Relaxed structures from a DFT study of Cr on Ge's site at the 30° Shockley partial in Ge (Fd-3m)

They can include metastable forms and reference structures, such as a clean host or a free molecule. Learned potentials proposed many of the starting structures, and made any amorphous part.

The defect in the dipole's cell (CrGe575, charge -1, net moment 3 μB), relaxed in r2SCAN:
576
Lattice="21.4749 -19.7064 0.976 20.3655 19.7064 -0.8394 0 0 16.0607" pbc="T T T"
Ge 12.511 9.431 -0.351
Ge 28.771 10.25 -0.274
Ge 17.222 6.149 -0.169
Ge 26.495 6.958 -0.188
Ge 19.522 9.42 -0.15
Ge 26.471 9.408 -0.195
Ge 14.849 10.252 -0.221
Ge 14.862 12.725 -0.2
Ge 21.943 2.859 -0.059
Ge 17.278 3.69 -0.1
Ge 24.247 3.682 -0.085
Ge 24.188 6.137 -0.137
Ge 19.545 6.962 -0.138
Ge 21.843 10.235 -0.144
Ge 21.849 12.694 -0.11
Ge 17.207 13.531 -0.12
Ge 24.166 13.512 -0.137
Ge 24.204 15.97 -0.068
Ge 17.269 15.996 -0.029
Ge 19.614 16.809 -0.014
Ge 15.199 0.406 0.068
Ge 22.046 0.403 0.055
Ge 26.892 -2.872 0.245
Ge 12.934 -0.429 0.152
Ge 12.969 -2.901 0.287
Ge 10.746 -6.304 0.465
Ge 31.607 -6.085 0.481
Ge 10.74 -3.897 0.463
Ge 8.409 -7.025 0.59
Ge 6.141 -2.897 0.708
Cr 33.898 -2.773 0.896
Ge 6.204 -0.411 0.884
Ge 3.948 0.427 0.985
Ge 41.29 -0.425 1.127
Ge 39.004 0.418 1.191
Ge 4.234 2.886 1.209
Ge 6.603 3.69 1.283
Ge 6.65 6.158 1.365
Ge 34.375 -0.435 1.538
Ge 34.571 3.765 1.52
Ge 34.586 6.203 1.554
Ge 8.999 6.95 1.572
Ge 11.348 10.307 1.617
Ge 11.434 2.812 1.75
Ge 32.27 2.985 1.734
Ge 13.71 6.142 1.738
Ge 29.96 7.005 1.679
Ge 29.943 9.445 1.702
Ge 9.6 -0.654 1.797
Ge 13.754 3.675 1.826
Ge 27.668 6.148 1.807
Ge 16.038 6.967 1.821
Ge 16.024 9.432 1.798
Ge 25.313 10.225 1.822
Ge 25.312 12.675 1.85
Ge 18.458 2.864 1.932
Ge 25.422 2.861 1.921
Ge 20.771 3.681 1.937
Ge 27.717 3.693 1.858
Ge 20.712 6.138 1.879
Ge 23.026 6.954 1.871
Ge 23 9.409 1.86
Ge 18.354 10.244 1.853
Ge 18.368 12.707 1.885
Ge 20.697 13.521 1.907
Ge 30.137 -0.408 2.008
Ge 25.559 0.404 2.007
Ge 20.751 15.981 1.987
Ge 23.075 16.806 1.965
Ge 16.286 -0.419 2.129
Ge 23.257 -0.418 2.051
Ge 11.749 0.385 2.132
Ge 18.586 0.409 2.084
Ge 18.764 -16.815 2.208
Ge 21.086 -15.986 2.183
Ge 21.067 -3.69 2.2
Ge 16.419 -2.875 2.221
Ge 23.379 -2.873 2.2
Ge 21.138 -13.527 2.255
Ge 16.526 -12.687 2.318
Ge 23.464 -12.708 2.265
Ge 16.525 -10.237 2.338
Ge 23.48 -10.246 2.294
Ge 18.836 -9.419 2.295
Ge 25.809 -9.432 2.336
Ge 18.812 -6.964 2.277
Ge 25.798 -6.967 2.311
Ge 14.171 -6.166 2.349
Ge 21.124 -6.146 2.262
Ge 14.127 -3.712 2.292
Ge 28.116 -3.682 2.289
Ge 30.464 -2.848 2.287
Ge 28.128 -6.149 2.382
Ge 9.581 -3.011 2.436
Ge 32.288 0.628 2.395
Ge 30.497 -10.268 2.495
Ge 11.895 -9.463 2.464
Ge 11.88 -7.023 2.485
Ge 32.846 -6.902 2.523
Ge 7.254 -6.22 2.617
Ge 35.187 -6.05 2.745
Ge 7.277 -3.78 2.66
Ge 35.297 -3.536 2.794
Ge 7.58 0.375 2.807
Ge 37.657 -2.875 3.002
Ge 2.833 -0.427 2.987
Ge 0.55 0.417 3.052
Ge 37.914 -0.415 3.215
Ge 7.802 2.825 3.272
Ge 35.681 0.493 3.366
Ge 35.72 2.949 3.499
Ge 10.177 6.087 3.616
Ge 33.431 7.01 3.58
Ge 10.173 3.589 3.682
Ge 31.105 3.878 3.701
Ge 31.095 6.286 3.7
Ge 12.51 6.953 3.713
Ge 12.512 9.443 3.656
Ge 28.788 10.233 3.74
Ge 17.216 6.143 3.846
Ge 26.507 6.963 3.823
Ge 26.477 9.415 3.819
Ge 14.846 10.271 3.783
Ge 14.856 12.753 3.79
Ge 14.948 2.856 3.877
Ge 28.877 2.878 3.862
Ge 17.271 3.682 3.916
Ge 24.256 3.68 3.926
Ge 24.2 6.137 3.875
Ge 19.539 6.959 3.877
Ge 19.521 9.419 3.862
Ge 21.843 10.236 3.87
Ge 21.857 12.695 3.901
Ge 17.209 13.53 3.898
Ge 24.177 13.513 3.875
Ge 24.226 15.973 3.942
Ge 28.926 0.404 3.979
Ge 21.952 2.861 3.953
Ge 17.305 15.989 4.015
Ge 19.631 16.811 4.027
Ge 19.796 -0.413 4.08
Ge 26.654 -0.419 4.065
Ge 15.073 0.403 4.116
Ge 22.095 0.406 4.055
Ge 22.221 -16.817 4.182
Ge 17.657 -15.955 4.247
Ge 24.56 -15.986 4.201
Ge 17.593 -3.695 4.228
Ge 24.569 -3.694 4.226
Ge 19.895 -2.869 4.196
Ge 12.766 -0.455 4.23
Ge 17.683 -13.505 4.307
Ge 24.621 -13.524 4.276
Ge 19.995 -12.691 4.273
Ge 26.961 -12.711 4.338
Ge 19.997 -10.235 4.299
Ge 22.316 -9.421 4.298
Ge 15.344 -6.973 4.344
Ge 22.293 -6.963 4.279
Ge 24.615 -6.152 4.302
Ge 17.649 -6.149 4.286
Ge 12.968 -2.903 4.308
Ge 26.89 -2.868 4.253
Ge 13.067 -10.265 4.44
Ge 26.989 -10.241 4.358
Ge 15.366 -9.422 4.356
Ge 29.343 -6.939 4.417
Ge 31.724 -3.579 4.417
Ge 29.329 -9.424 4.475
Ge 10.698 -6.175 4.489
Ge 31.683 -6.075 4.507
Ge 10.681 -3.712 4.495
Ge 8.405 -7.025 4.606
Ge 6.185 -2.927 4.714
Ge 6.402 -0.459 4.829
Ge 34.13 -2.843 4.854
Ge 4.1 0.407 4.95
Ge 32.32 0.644 4.955
Ge 41.245 -0.423 5.194
Ge 4.256 2.877 5.212
Ge 34.46 -0.409 5.297
Ge 38.965 0.426 5.275
Ge 6.617 3.68 5.278
Ge 6.659 6.152 5.369
Ge 34.584 3.801 5.515
Ge 32.293 2.996 5.618
Ge 34.59 6.23 5.572
Ge 9.003 6.944 5.582
Ge 11.347 10.282 5.64
Ge 29.955 7.012 5.746
Ge 29.942 9.449 5.744
Ge 11.403 2.794 5.779
Ge 13.736 3.658 5.844
Ge 13.699 6.132 5.754
Ge 27.663 6.151 5.828
Ge 16.03 6.961 5.832
Ge 16.02 9.431 5.803
Ge 25.312 10.222 5.838
Ge 30.268 -0.365 5.924
Ge 18.463 2.864 5.942
Ge 25.417 2.863 5.944
Ge 20.774 3.682 5.948
Ge 27.71 3.697 5.865
Ge 20.714 6.139 5.89
Ge 23.028 6.953 5.88
Ge 23 9.408 5.873
Ge 18.355 10.235 5.867
Ge 18.374 12.697 5.897
Ge 25.306 12.671 5.871
Ge 20.704 13.516 5.919
Ge 20.777 15.975 6.006
Ge 23.098 16.807 5.979
Ge 16.324 -0.421 6.093
Ge 23.229 -0.418 6.097
Ge 18.613 0.41 6.064
Ge 25.523 0.407 6.069
Ge 18.765 -16.807 6.24
Ge 21.087 -15.979 6.209
Ge 21.066 -3.689 6.216
Ge 16.422 -2.877 6.226
Ge 23.379 -2.873 6.213
Ge 21.138 -13.521 6.274
Ge 16.534 -12.677 6.329
Ge 23.464 -12.699 6.285
Ge 23.484 -10.237 6.309
Ge 18.838 -9.415 6.312
Ge 18.81 -6.961 6.298
Ge 25.809 -6.956 6.324
Ge 21.122 -6.145 6.28
Ge 14.132 -3.715 6.311
Ge 28.115 -3.658 6.3
Ge 30.455 -2.805 6.347
Ge 11.573 0.358 6.255
Ge 16.527 -10.23 6.355
Ge 25.815 -9.422 6.353
Ge 11.884 -7.029 6.448
Ge 14.176 -6.169 6.356
Ge 28.143 -6.13 6.393
Ge 30.496 -10.274 6.512
Ge 11.895 -9.466 6.452
Ge 32.838 -6.936 6.566
Ge 7.247 -6.226 6.639
Ge 9.548 -3.001 6.587
Ge 7.253 -3.789 6.71
Ge 35.185 -6.146 6.791
Ge 35.227 -3.675 6.904
Ge 2.908 -0.425 6.948
Ge 7.392 0.412 6.932
Ge 37.593 -2.881 6.992
Ge 0.624 0.418 7.028
Ge 9.53 -0.648 7.261
Ge 37.749 -0.41 7.259
Ge 7.764 2.846 7.306
Ge 35.445 0.453 7.394
Ge 35.659 2.919 7.5
Ge 10.166 6.087 7.636
Ge 33.43 7.019 7.601
Ge 10.153 3.593 7.704
Ge 31.158 3.701 7.706
Ge 31.139 6.163 7.71
Ge 12.505 6.943 7.732
Ge 12.512 9.427 7.678
Ge 26.495 6.958 7.84
Ge 26.471 9.408 7.835
Ge 14.852 10.24 7.804
Ge 28.771 10.249 7.757
Ge 14.875 12.71 7.824
Ge 29.074 0.442 7.946
Ge 14.964 2.855 7.888
Ge 28.87 2.89 7.873
Ge 17.278 3.689 7.927
Ge 24.246 3.683 7.942
Ge 17.223 6.148 7.856
Ge 24.188 6.137 7.891
Ge 19.545 6.96 7.892
Ge 19.523 9.419 7.879
Ge 21.844 10.233 7.887
Ge 21.85 12.692 7.921
Ge 17.217 13.519 7.907
Ge 24.167 13.511 7.894
Ge 21.942 2.86 7.969
Ge 17.278 15.981 8.005
Ge 24.21 15.968 7.969
Ge 19.621 16.807 8.023
Ge 19.744 -0.415 8.107
Ge 26.766 -0.412 8.051
Ge 15.199 0.406 8.097
Ge 22.044 0.405 8.081
Ge 22.24 -16.816 8.193
Ge 24.577 -15.989 8.207
Ge 17.58 -3.692 8.242
Ge 24.568 -3.688 8.239
Ge 19.881 -2.87 8.208
Ge 12.935 -0.43 8.181
Ge 17.617 -15.979 8.266
Ge 17.662 -13.521 8.325
Ge 24.628 -13.527 8.285
Ge 19.981 -12.702 8.29
Ge 26.968 -12.721 8.348
Ge 19.994 -10.243 8.315
Ge 22.314 -9.424 8.313
Ge 22.297 -6.964 8.292
Ge 17.636 -6.148 8.303
Ge 24.62 -6.148 8.314
Ge 12.969 -2.901 8.317
Ge 26.893 -2.865 8.269
Ge 26.988 -10.248 8.371
Ge 15.359 -9.427 8.374
Ge 15.331 -6.977 8.363
Ge 29.329 -6.944 8.437
Ge 13.048 -10.243 8.461
Ge 29.325 -9.429 8.49
Ge 10.747 -6.305 8.496
Ge 31.665 -6.086 8.535
Ge 10.741 -3.898 8.493
Ge 31.667 -3.588 8.459
Ge 8.409 -7.026 8.621
Ge 6.145 -2.898 8.743
Ge 34.039 -2.833 8.907
Ge 6.206 -0.412 8.916
Ge 3.951 0.426 9.02
Ge 41.295 -0.426 9.157
Ge 39.009 0.414 9.226
Ge 4.234 2.885 9.241
Ge 6.603 3.687 9.314
Ge 34.271 -0.391 9.41
Ge 6.648 6.154 9.396
Ge 34.564 3.763 9.552
Ge 34.583 6.202 9.587
Ge 8.996 6.941 9.603
Ge 29.957 7.008 9.714
Ge 29.942 9.447 9.735
Ge 11.344 10.271 9.656
Ge 9.602 -0.655 9.828
Ge 11.434 2.81 9.779
Ge 32.259 2.99 9.762
Ge 13.711 6.137 9.767
Ge 27.665 6.152 9.838
Ge 16.04 6.957 9.848
Ge 16.027 9.419 9.825
Ge 13.754 3.671 9.855
Ge 27.71 3.698 9.888
Ge 20.712 6.138 9.91
Ge 23.026 6.953 9.901
Ge 23.001 9.408 9.891
Ge 18.355 10.239 9.884
Ge 25.314 10.223 9.853
Ge 18.368 12.702 9.921
Ge 25.312 12.674 9.881
Ge 20.697 13.517 9.939
Ge 30.091 -0.395 10.043
Ge 25.546 0.409 10.036
Ge 18.458 2.865 9.961
Ge 25.416 2.865 9.951
Ge 20.771 3.681 9.967
Ge 20.745 15.976 10.026
Ge 23.072 16.804 9.999
Ge 23.247 -0.418 10.079
Ge 18.587 0.41 10.114
Ge 18.764 -16.819 10.242
Ge 21.087 -15.988 10.215
Ge 21.055 -3.691 10.223
Ge 23.363 -2.873 10.217
Ge 16.287 -0.418 10.159
Ge 11.75 0.383 10.162
Ge 21.137 -13.529 10.285
Ge 16.524 -12.69 10.35
Ge 23.463 -12.71 10.296
Ge 23.478 -10.248 10.323
Ge 18.833 -9.421 10.325
Ge 18.808 -6.966 10.307
Ge 25.794 -6.969 10.339
Ge 21.12 -6.148 10.29
Ge 14.128 -3.711 10.322
Ge 28.076 -3.681 10.322
Ge 16.42 -2.875 10.251
Ge 16.522 -10.24 10.37
Ge 25.807 -9.434 10.366
Ge 14.171 -6.165 10.38
Ge 28.123 -6.148 10.416
Ge 30.399 -2.826 10.392
Ge 32.244 0.633 10.406
Ge 30.491 -10.279 10.529
Ge 11.894 -9.46 10.499
Ge 11.88 -7.022 10.518
Ge 9.584 -3.012 10.468
Ge 32.837 -6.949 10.583
Ge 7.255 -6.221 10.648
Ge 7.281 -3.782 10.693
Ge 35.187 -6.165 10.798
Ge 7.581 0.373 10.838
Ge 35.223 -3.697 10.9
Ge 37.598 -2.903 10.998
Ge 2.83 -0.429 11.018
Ge 0.545 0.411 11.086
Ge 37.891 -0.445 11.227
Ge 7.801 2.821 11.303
Ge 35.63 0.381 11.351
Ge 35.695 2.871 11.505
Ge 10.174 6.079 11.647
Ge 33.429 7.003 11.615
Ge 10.172 3.583 11.712
Ge 31.1 3.873 11.736
Ge 31.092 6.281 11.733
Ge 12.509 6.937 11.746
Ge 12.51 9.42 11.696
Ge 14.849 10.232 11.818
Ge 28.788 10.234 11.772
Ge 14.866 12.698 11.841
Ge 14.949 2.856 11.909
Ge 28.866 2.885 11.893
Ge 17.272 3.681 11.948
Ge 17.216 6.142 11.878
Ge 24.199 6.137 11.907
Ge 19.539 6.958 11.909
Ge 26.506 6.964 11.856
Ge 19.521 9.418 11.895
Ge 26.477 9.415 11.851
Ge 21.843 10.234 11.901
Ge 21.856 12.694 11.934
Ge 17.202 13.518 11.932
Ge 24.176 13.512 11.906
Ge 28.898 0.415 12.021
Ge 21.951 2.861 11.985
Ge 24.255 3.681 11.959
Ge 17.239 15.98 12.047
Ge 24.226 15.971 11.973
Ge 19.587 16.803 12.049
Ge 19.794 -0.413 12.112
Ge 26.631 -0.417 12.094
Ge 15.074 0.403 12.148
Ge 22.093 0.406 12.088
Ge 22.217 -16.822 12.215
Ge 24.557 -15.991 12.232
Ge 24.528 -3.701 12.245
Ge 19.894 -2.87 12.226
Ge 17.631 -15.99 12.276
Ge 17.668 -13.531 12.336
Ge 24.617 -13.529 12.307
Ge 19.982 -12.707 12.303
Ge 19.988 -10.248 12.328
Ge 22.306 -9.431 12.327
Ge 22.284 -6.973 12.307
Ge 17.648 -6.15 12.317
Ge 24.602 -6.159 12.328
Ge 17.592 -3.695 12.259
Ge 12.971 -2.903 12.34
Ge 26.83 -2.87 12.27
Ge 12.767 -0.455 12.261
Ge 26.956 -12.718 12.368
Ge 26.981 -10.249 12.388
Ge 15.365 -9.424 12.387
Ge 15.343 -6.974 12.375
Ge 13.067 -10.271 12.473
Ge 29.32 -9.435 12.507
Ge 29.328 -6.952 12.45
Ge 10.698 -6.174 12.522
Ge 31.665 -6.097 12.55
Ge 10.684 -3.711 12.527
Ge 31.669 -3.601 12.464
Ge 8.406 -7.025 12.638
Ge 6.185 -2.927 12.744
Ge 34.067 -2.892 12.923
Ge 6.4 -0.46 12.86
Ge 4.098 0.404 12.98
Ge 32.31 0.607 12.975
Ge 41.223 -0.432 13.219
Ge 4.253 2.873 13.243
Ge 34.447 -0.457 13.336
Ge 38.934 0.4 13.304
Ge 6.614 3.675 13.308
Ge 6.653 6.144 13.4
Ge 34.584 3.755 13.537
Ge 32.287 2.966 13.644
Ge 34.59 6.197 13.597
Ge 8.998 6.934 13.612
Ge 11.337 10.266 13.67
Ge 11.403 2.793 13.811
Ge 13.699 6.128 13.789
Ge 29.955 7.01 13.779
Ge 16.021 9.424 13.845
Ge 29.943 9.448 13.776
Ge 30.243 -0.391 13.942
Ge 13.736 3.655 13.877
Ge 27.709 3.698 13.902
Ge 20.714 6.139 13.922
Ge 27.662 6.152 13.861
Ge 16.031 6.956 13.869
Ge 23.028 6.953 13.912
Ge 22.999 9.408 13.904
Ge 18.354 10.237 13.899
Ge 25.311 10.222 13.869
Ge 18.37 12.7 13.935
Ge 25.306 12.671 13.902
Ge 20.7 13.517 13.949
Ge 18.463 2.865 13.975
Ge 25.416 2.863 13.977
Ge 20.774 3.682 13.98
Ge 20.759 15.976 14.026
Ge 23.085 16.806 14
Ge 16.324 -0.42 14.125
Ge 23.227 -0.42 14.131
Ge 18.614 0.41 14.097
Ge 25.52 0.407 14.108
Ge 21.072 -15.992 14.238
Ge 21.062 -3.692 14.249
Ge 23.373 -2.875 14.248
Ge 18.748 -16.83 14.268
Ge 21.128 -13.532 14.304
Ge 23.453 -12.709 14.314
Ge 23.473 -10.249 14.338
Ge 18.834 -9.421 14.342
Ge 18.808 -6.966 14.328
Ge 21.12 -6.149 14.31
Ge 14.134 -3.715 14.343
Ge 28.028 -3.681 14.297
Ge 16.425 -2.877 14.258
Ge 30.331 -2.842 14.345
Ge 11.573 0.358 14.286
Ge 16.527 -12.69 14.358
Ge 16.523 -10.24 14.384
Ge 25.801 -9.436 14.382
Ge 25.79 -6.972 14.35
Ge 14.177 -6.169 14.387
Ge 28.115 -6.149 14.422
Ge 30.486 -10.289 14.544
Ge 11.896 -9.467 14.483
Ge 11.885 -7.03 14.479
Ge 32.823 -6.961 14.606
Ge 9.548 -3 14.617
Ge 7.246 -6.226 14.67
Ge 7.254 -3.789 14.74
Ge 35.172 -6.175 14.805
Ge 35.111 -3.73 15.005
Ge 37.507 -2.911 15.035
Ge 2.898 -0.425 14.975
Ge 7.391 0.412 14.962
Ge 0.61 0.412 15.054
Ge 9.529 -0.647 15.29
Ge 37.731 -0.439 15.294
Ge 7.764 2.846 15.337
Ge 35.425 0.399 15.472
Ge 35.651 2.881 15.533
Ge 33.434 7.008 15.625
Ge 10.153 3.593 15.735
Ge 31.165 3.689 15.737
Ge 10.166 6.088 15.667
Ge 31.143 6.154 15.738
Ge 12.504 6.946 15.764
Ge 14.964 2.856 15.921
Ge 28.875 2.882 15.904
Ge 29.092 0.435 15.983
Ge 19.746 -0.416 16.14
Ge 26.778 -0.417 16.083
Ge 22.232 -16.822 16.221
Ge 24.569 -15.995 16.235
Ge 19.886 -2.871 16.244
Ge 17.604 -15.992 16.294
Ge 24.62 -13.536 16.314
Ge 19.976 -12.708 16.32
Ge 19.991 -10.248 16.345
Ge 22.311 -9.427 16.344
Ge 22.295 -6.967 16.324
Ge 24.618 -6.151 16.346
Ge 17.637 -6.149 16.334
Ge 17.584 -3.693 16.276
Ge 24.567 -3.69 16.276
Ge 31.641 -3.611 16.312
Ge 17.657 -13.531 16.354
Ge 26.958 -12.733 16.378
Ge 26.975 -10.265 16.4
Ge 15.36 -9.43 16.402
Ge 15.332 -6.979 16.393
Ge 13.05 -10.251 16.487
Ge 29.306 -9.451 16.518
Ge 29.303 -6.978 16.46
